Computed values

Compound & Space group & Case & Method & n-type Seebeck coefficient S (10¹⁹ cm⁻³, 600 K, DOS-proportional scattering) [μV K⁻¹] & p-type Seebeck coefficient S (10¹⁹ cm⁻³, 600 K, DOS-proportional scattering) [μV K⁻¹] \\
\hline
Cu2CdGeTe2S2 & Pmn21 & temperature: 600, bands: hse06, doping: 19 & Boltzmann transport with scattering in proportion to the density of states (r²SCAN's bands fitted to HSE06's, with spin-orbit coupling) & -210 & 276 \\